Simulation summary

[r²SCAN+U] V5Sr3O12 in Ia-3d, no. 230: magnetic moment per atom = 0.3 μ_B/atom
[r²SCAN+rVV10] ScYTe3 in C2/c, no. 15: magnetic moment per atom = 0.0 μ_B/atom
[r2SCAN meta-GGA] AlLiH4 in Pban, no. 50: magnetic moment per atom = 0.0 μ_B/atom
[r²SCAN+rVV10] IrTaO5 in P2/c: magnetic moment per atom = 0.0 μ_B/atom
[r²SCAN+rVV10] Mn2GeTaSe6 in Pnma, no. 62: magnetic moment per atom = 0.0 μ_B/atom
[r²SCAN+rVV10] Cu2Sn3SiN4 in R-3m: magnetic moment per atom = 0.0 μ_B/atom
[HSE06 hybrid DFT] MnLa3PO3Te in P4/nmm, no. 129: magnetic moment per atom = 0.0 μ_B/atom
[r²SCAN+rVV10] Sn3InSb in Imm2, no. 44: magnetic moment per atom = 0.0 μ_B/atom
[r2SCAN meta-GGA] NbK2As2 in Ibam, no. 72 (remark: the magnetic order is undecided): magnetic moment per atom = 0.0 μ_B/atom
[r2SCAN meta-GGA] SnMn2Ge in P21/m, no. 11 (remark: the magnetic order is undecided): magnetic moment per atom = 1.6 μ_B/atom
[r2SCAN meta-GGA] NbGaO4 in I41/a, no. 88: magnetic moment per atom = 0.0 μ_B/atom
[r2SCAN meta-GGA] TiMoSi2 in P21/m (remark: the magnetic order is undecided): magnetic moment per atom = 0.0 μ_B/atom
[r²SCAN+D4] Bi2Se3 in P21/c, no. 14: magnetic moment per atom = 0.0 μ_B/atom
[r²SCAN+rVV10] Sr2PtPI in R3m: magnetic moment per atom = 0.0 μ_B/atom
[r2SCAN meta-GGA] BePt in P213, no. 198: magnetic moment per atom = 0.0 μ_B/atom
[r2SCAN meta-GGA] MnDySi in Pnma, no. 62 (remark: 4f moments left out): magnetic moment per atom = 0.0 μ_B/atom
[r²SCAN+U] Lu3Cu2FeO7 in P3m1: magnetic moment per atom = 0.0 μ_B/atom
[r²SCAN+U] Cr2CaO4 in Pmmn, no. 59: magnetic moment per atom = 0.0 μ_B/atom
[r2SCAN meta-GGA] Ti4Hf3Na4RbTe14 in P-3m1, no. 164 (remark: the magnetic order is undecided): magnetic moment per atom = 0.0 μ_B/atom
[r2SCAN meta-GGA] AuZrMg2 in P3, no. 143 (remark: the magnetic order is undecided): magnetic moment per atom = 0.0 μ_B/atom
[r²SCAN+rVV10] Ta2SbO7 in P1, no. 1: magnetic moment per atom = 0.0 μ_B/atom
[r2SCAN meta-GGA] Sn2Ti9Si2C6 in P-3m1, no. 164: magnetic moment per atom = 0.0 μ_B/atom
[HSE06 hybrid DFT] VTi2O5 in Cc, no. 9: magnetic moment per atom = 0.0 μ_B/atom
[r2SCAN meta-GGA] RuCu3O4 in Pnnm, no. 58: magnetic moment per atom = 0.1 μ_B/atom